Simulation summary

## ordered Ge0.25Si0.75 (11-20) surface in R3m, film thickness: 5.8 Å, termination: H
PBE results
electron affinity χ: 3.3 eV